r2SCAN+D4 gives gold monoiodide [P4$_{2}$/ncm, tetragonal] a formation energy of -0.05 eV per atom. As measured, it has a formation enthalpy of 0.2 kcal/mol, or 0.0043 eV/atom (298 K). r2SCAN, corrected for spin-orbit coupling gives YAu$_{3}$ intermetallic [Pmmn, orthorhombic] a formation energy of -0.76 eV per atom. optB86b-vdW predicts that defect chalcopyrite cadmium indium telluride [I$\bar{4}$, tetragonal] has a formation energy of -0.32 eV per atom. optB88-vdW predicts that lutetium monosilicide [Cmcm, orthorhombic] has a formation energy of -0.76 eV per atom.